DFT results

- CuBe (Pm3̄m, #221), (112)[1̄1̄1] shear loading, all other σij = 0: r2SCAN Cu–Cu distance for the most elongated Cu–Cu neighbor pair under 14% shear strain 2.923 Å, Cu–Cu distance for the most elongated Cu–Cu neighbor pair under 17.5% shear strain 2.988 Å, Cu–Cu distance for the most elongated Cu–Cu neighbor pair under 21% shear strain 3.052 Å